Calculated properties

Calculations on monoclinic TiNbMoSi<sub>6</sub> (P2) (+2.25% (001) biaxial strain) with PBEsol yield a computed E<sub>g</sub> of 0.00 eV. Calculations on orthorhombic In<sub>2</sub>GaP<sub>3</sub> (Imm2) (-0.8% axial strain in the [001] direction) with PBEsol yield a computed E<sub>g</sub> of 0.84 eV. With HSE06@PBE, we obtain for orthorhombic W<sub>3</sub>MoS<sub>4</sub>Se<sub>4</sub> (Pmm2) (-2% (010) biaxial strain) a computed E<sub>g</sub> of 1.34 eV. With PBEsol, we obtain for orthorhombic FeCoNi<sub>2</sub> (Pmma) (with the lattice vectors of FePtNi<sub>2</sub>) a computed E<sub>g</sub> of 0.00 eV. With PBEsol, we obtain for monoclinic TaNbO<sub>5</sub> (P2/m) (-1.5% (010) biaxial strain) a computed E<sub>g</sub> of 1.85 eV. With PBEsol, we obtain for an atomically thin sheet of MoReSe<sub>4</sub> (+0.75% in-plane biaxial strain) a computed E<sub>g</sub> of 0.00 eV. Calculations on trigonal ReWS<sub>4</sub> (P-3m1) (with the lattice vectors of TaWS<sub>4</sub>) with LDA yield a computed E<sub>g</sub> of 0.00 eV. Calculations on orthorhombic AuNiB (Pmn2<sub>1</sub>) with PBE yield a computed E<sub>g</sub> of 0.00 eV. With PBE, we obtain for trigonal ordered Cd<sub>0.5</sub>Zn<sub>0.5</sub>S (P3m1) (-4.5% biaxial strain in (0001), no Poisson relaxation) a computed E<sub>g</sub> of 1.31 eV. With HSE06@PBE, we obtain for InAl3N4 (P3m1) (+2% biaxial strain in the (0001) plane) a computed E<sub>g</sub> of 2.44 eV. With PW91, we obtain for hexagonal Fe<sub>3</sub>TlTe<sub>3</sub> (P6<sub>3</sub>/m) a computed E<sub>g</sub> of 0.00 eV. Calculations on trigonal CoCuNi (P3m1) (with the lattice vectors of CoPdNi) with PBEsol yield a computed E<sub>g</sub> of 0.00 eV. Calculations on hexagonal ordered CaS<sub>0.5</sub>Se<sub>0.5</sub> (P-6m2) with HSE06@PBE yield a computed E<sub>g</sub> of 3.64 eV. Calculations on orthorhombic Sc<sub>2</sub>AuAlGe<sub>2</sub> (Pmm2) with LDA yield a computed E<sub>g</sub> of 0.00 eV. With HSE06@PBE, we obtain for tetragonal Sr<sub>4</sub>Sb<sub>2</sub>O (I4/mmm) (with the lattice vectors of Ba<sub>4</sub>Sb<sub>2</sub>O) a computed E<sub>g</sub> of 1.67 eV. With PW91, we obtain for an atomically thin sheet of titanium disulfide (with the lattice vectors of ZrS<sub>2</sub>) a computed E<sub>g</sub> of 0.64 eV.